Computed values

Cl$_{6}$KRh (R$\bar{3}$); GGA-PBEsol; lowest optical phonon at the zone centre (negative if imaginary) 74.85 cm⁻¹
MgSe$_{2}$Zn (P$\bar{6}$m2), under uniaxial strain of +1% in the [0001] direction; GGA-PBEsol; lowest optical phonon at the zone centre (negative if imaginary) -111.5 cm⁻¹
MgCd3Se2Te2 (Cmmm); GGA-PBEsol; lowest optical phonon at the zone centre (negative if imaginary) -54.40 cm⁻¹; reflectance at 589 nm 38.41 %; refractive index at 589 nm 4.151; extinction coefficient at 589 nm 0.651; refractive index at 193 nm 1.521; extinction coefficient at 193 nm 1.850
NiO$_{6}$Sc$_{2}$V (R3); MACE-MPA-0 (machine-learned potential); lowest optical phonon at the zone centre (negative if imaginary) 114.3 cm⁻¹
HfN$_{2}$Y (R$\bar{3}$m); PET-OMat-S (machine-learned potential); lowest optical phonon at the zone centre (negative if imaginary) 131.9 cm⁻¹
Nb3Fe (P4/mmm); MACE-MPA-0 (machine-learned potential); lowest optical phonon at the zone centre (negative if imaginary) 145.9 cm⁻¹
Al$_{4}$Ir$_{3}$Rh (P2/m); PET-MAD-S 1.6 (machine-learned potential); lowest optical phonon at the zone centre (negative if imaginary) 80.18 cm⁻¹
CaPPd (P6$_{3}$/mmc); GGA-PBEsol; lowest optical phonon at the zone centre (negative if imaginary) 74.20 cm⁻¹
Te$_{6}$Ti$_{3}$V (R$\bar{3}$); PET-OMat-S (machine-learned potential); lowest optical phonon at the zone centre (negative if imaginary) 63.73 cm⁻¹
Co$_{2}$Pt$_{5}$Sn (I4/mmm); GGA-PBEsol; lowest optical phonon at the zone centre (negative if imaginary) 69.92 cm⁻¹
N$_{4}$SnY$_{2}$Zn (I$\bar{4}$2m); SevenNet-0 (machine-learned potential); lowest optical phonon at the zone centre (negative if imaginary) 131.5 cm⁻¹
NaCl-type NpS, (001) in-plane biaxial strain of +1.6%; GGA-PBEsol; lowest optical phonon at the zone centre (negative if imaginary) 287.7 cm⁻¹